## gaseous Si(OMe)2(OtBu)⁺, singlet, cation of: (tert-butoxo)dimethoxosilicon
ωB97X-D3(BJ) results
minimum center–ligand bond length r(Si–O): 1.555 Å
maximum centre-to-ligand Si–O distance: 1.566 Å
minimum O-Si-O angle: 118 degrees
widest O–Si–O angle: 122 degrees

## surface reaction Me-amd(ads) + CH3OH(ads) → HMe-amd(ads) + CH3O(ads) on Ir(111), HMe-amd: N,N'-dimethylacetamidine, Me-amd: N,N'-dimethylacetamidinate
r2SCAN+rVV10//rev-vdW-DF2 results
remark: not checked against measurements
reaction energy E_rxn, non-interacting separate adsorbates: 0.26 eV

## bixbyite In2O3, In monovacancy (V_In), charge +2, spin 3/2, on the In site with 6 O at a mean 2.19 Å, about C2 symmetry, nucleus: In with 5 O at 2.10 to 2.19 Å, 4.57 Å from the atom with the most spin, mean of 2 alike
r2SCAN on HSE06 geometries results
remark: a lower, rearranged state exists; the state is in doubt; the ground state is unsure
e²Qq/h of ¹¹⁵In: 274 MHz
net spin within the atom's Voronoi cell: -0.001 electrons

## trigonal Pt-Al compound Pt2Al3 (P-3m1, #164), 0.2 at.% excess Al
PBEsol + transition-state theory with r2SCAN vibrations results
remark: the same calculation in r2SCAN missed its lab check on diffusion in compounds; a lower path may exist
Ea(Pt, ⊥ c, 300 °C) for net transport, non-tracer: 2.62 eV
base-10 logarithm of the in-plane (basal) diffusion coefficient of Pt for net transport rather than tracer motion, in cm²/s, at 100 °C: -39.5
base-10 logarithm of the in-plane (basal) diffusion coefficient of Pt for net transport rather than tracer motion, in cm²/s, at 300 °C: -27.1
base-10 logarithm of the in-plane (basal) diffusion coefficient of Pt for net transport rather than tracer motion, in cm²/s, at 400 °C: -23.7

## reaction between surface-bound IrCl(CO)3 and SiI3 yielding Ir(CO)3 and SiClI3 adsorbates on the Si-terminated (011) face of IrSi (axes chosen so that b < a < c)
r2SCAN+rVV10//rev-vdW-DF2 results
remark: the same calculation in rev-vdW-DF2 missed its lab check; further bonds break past the saddle
energy barrier measured from the isolated adsorbed reactants: 1.39 eV

## unmodified tungsten (110), ordered monolayer of the amine C10H6F17N (R-NH2 → RNH2*, R = 1H,1H,2H,2H-perfluorodecyl), 3.54 molecules per nm², 1 per cell
r2SCAN+rVV10 on rev-vdW-DF2 geometries results
remark: not checked against measurements
energy of reaction per attached molecule starting from the unfunctionalised substrate and the gas (negative if downhill): -2.08 eV
φ (uncoated substrate): 5.01 eV

## free pair of neutral beryllium and lutetium atoms, lowest electronic state found, classical scattering by the repulsive part of the potential, by centre-of-mass energy
scalar-relativistic PBE0 results
remark: not checked against measurements
MTCS at 100 eV: 2.38 Å²
MTCS at 300 eV: 1.31 Å²
MTCS at 1000 eV: 0.605 Å²
MTCS at 3000 eV: 0.267 Å²

## quartz (SiO2) (P3_221, #154), C at an interstitial site (C_i), net spin 0 μB at charge +2 and 1 μB at charge +1
HSE06 results
remark: the same atoms are lower as another defect; one charge is never the lowest (negative U)
generalised configuration coordinate offset ΔQ between the +2 and +1 charge states: 8.81 amu^½ Å
largest shift in atomic position between the relaxed +2 and +1 charge states: 1.15 Å

## CN adsorbed on Si/Ti-terminated Ti5Si3(0001)
optB88-vdW//rev-vdW-DF2 results
remark: the same calculation in rev-vdW-DF2 missed its lab check; the program warned about an electronic state
formation energy w.r.t. CH4(g) + NH3(g) + H2(g): 0.23 eV

## polar orthorhombic (Pca21) ZrO2 with Ti on 6.25% of the cation sites, (111) film at 0% biaxial strain, one quasi-random Zr30Ti2O64 cell, single domain, axis 1 the long one and 3 along the polarization as counted from fluorite
r2SCAN+rVV10 results
remark: not checked against measurements
stiffness tensor element c11: 318 GPa
stiffness tensor element c22: 368 GPa
stiffness tensor element c33: 361 GPa
stiffness tensor element c23: 110 GPa
stiffness tensor element c13: 80 GPa
stiffness tensor element c12: 113 GPa

## 2H polytype of WS2 (P63/mmc) with tantalum replacing 12.5% of the tungsten (2.3×10²¹ dopant atoms per cm³), bulk layered crystal, periodic array of neutral dopants, at the undoped r2SCAN+rVV10 lattice, no spin-orbit coupling
LAK on r2SCAN+rVV10 geometries results
remark: not checked against measurements
dopant-induced shift of the lowest CBM sublevel: 0.087 eV
spectral weight of the lowest level formed by splitting of the conduction band edge Ec: 66 %
energy shift on doping of the second-lowest component of the split conduction band minimum: 0.161 eV
spectral weight of the second-lowest level of the split conduction band edge: 26 %

## L12 Rh3Zr (Pm-3m, #221)
r2SCAN results
remark: not checked against measurements
spin-summed Fermi surface area: 41.6 Å⁻²
mean Fermi velocity vF: 5.68 ×10⁵ m/s
electronic density of states at the Fermi energy, N(EF): 0.814 states/(eV atom)